DFT results

crystal, space group, case, functional, result
trigonal lanthanum yttrium oxide (LaYO₃), "P3m1, No. 156", uniaxially strained by -1.2% along [11̄00], DFT (PBE), a 3.788 Å; c lattice constant 6.058 Å; density ρ 6.018 g/cc; mean distance to the closest neighbouring atom 2.327 Å; shortest La–neighbor distance in the first coordination shell 2.345 Å; d_max from La to its first coordination shell 2.624 Å
delta3-molybdenum mononitride, -, (0001) in-plane biaxial strain of -1%, DFT (PBE), DOS near EF (about ±0.4 eV) 0.417 states/eV per atom; strain energy per atom 3.825 meV/atom; mean in-plane stress (negative in compression) -6.123 GPa
rhombohedral NaLiBi₂O₆, "R3, No. 146", -, HSE06@PBE, theoretical E_gap 2.63 eV
VW2S5Se, -, "sheet, on the lattice of NbW2S5Se", DFT (PBE), theoretical E_gap 0.00 eV
trigonal BaSr₂MgGe₂O₈, "P3̄m1, No. 164", (0001) in-plane biaxial strain of -1.5%, r2SCANh, theoretical E_gap 5.40 eV
rhombohedral CdB₂ZrO₆, "R3̄, No. 148", "(0001)-plane biaxial strain: +2%, cell clamped out of plane", DFT (PBE), mean distance to the closest neighbouring atom 1.570 Å; shortest O–neighbor distance in the first coordination shell 1.394 Å; d_max from O to its first coordination shell 1.394 Å
trigonal Hf₂ZrMoN₄, "P3m1, No. 156", -, PET-OMat-S (machine-learned potential), compression modulus 241 GPa
tetragonal SbAl₂PAs₂, "I4̄m2, No. 119", under 2 GPa pressure, PBE+D3, DOS near EF (about ±0.2 eV) 0.345 states/eV per atom